Calculated properties

Calculations on gaseous MoHCl4⁻ (triplet, anion of: tetrachlorohydridomolybdenum) with ωB97X-D3(BJ) yield a largest Cl-Mo-H angle of 117 degrees.